Computed values

When Y2CoRhGa4 (Amm2) is calculated with DFT (r2SCAN) (remark: metallic, and in good metals electrons carry most of the heat), the bulk over shear modulus is 3.52, the longitudinal sound speed is 4.33 km/s, the transverse sound speed is 1.96 km/s, the mean sound speed is 2.21 km/s, the Debye temperature is 253 K and the minimum lattice thermal conductivity is 0.68 W/(m K).
We ran r2SCAN+U+rVV10 on monoclinic MnNbOF5·4H2O (#4) and found that its net moment is 0.00 μB per atom.
When orthorhombic OsSc3O (#63) is calculated with DFT (r2SCAN), the states at the Fermi level per eV per atom of its element (Sc 3d) is 0.81, the states at the Fermi level per eV per atom of its element (Os 5d) is 0.27 and the states at the Fermi level per eV per atom of its element (O 2p) is 0.030.
When TiCu3Zn (Cmcm) is calculated with DFT (r2SCAN), the quadrupole coupling size (Zn) is 3.14 MHz and the highest NQR line (Zn) is 0.920 MHz.